Calculations on Ruddlesden-Popper Sr2MoO4 with r2SCAN+rVV10 yield a bulk modulus of 149 GPa.

Calculations on MgAl2GeN4 (#31) with r²SCAN yield a bulk modulus of 187 GPa.

Calculations on PbAu2F8 (#82) with r²SCAN yield a bulk modulus of 29 GPa.

With r2SCAN+rVV10, we obtain for NaIn(SeO4)2 (#12) a bulk modulus of 41 GPa.